Simulation summary

We ran DFT (r2SCAN) on Ba1 Cu1 In1 S3 (space group Cmcm, No. 63) and found that its bulk modulus B0 is 58 GPa. We ran DFT (r2SCAN) on Ge3 Ni7 (space group C2/c, No. 15) and found that its G is 77 GPa and its Young's modulus of elasticity is 203 GPa. When Bi1 K2 Nb1 O6 (space group Fm-3m, No. 225) is calculated with DFT (r2SCAN), the ρ_calc is 5.84 g/cm3, the energy above the convex hull of competing phases is 30 meV per atom and the energy of cohesion is 4.75 eV/atom. We ran r2SCAN+U+rVV10 on Ni2 O14 Re2 Te1 Ti1 (space group P3, No. 143) (remark: the magnetic order is undecided) and found that its energy gain of the FM state over the most stable alternative spin configuration is -2 meV per magnetic atom.